Computed values

With r2SCAN+rVV10, we obtain for tBuNH2 adsorbed on bare Ge(100), with buckled dimers (p(2×2)) (molecularly adsorbed at 0.78 per nm²) a shortest bond from adsorbate N to surface Ge of 2.11 Å and a largest change in C-N bond length on adsorption of 0.035 Å.